DFT results

According to HSEsol, the titanium gallium sulfide Ti2GaS [R3m] has a volume of 15.5 Å³ per atom.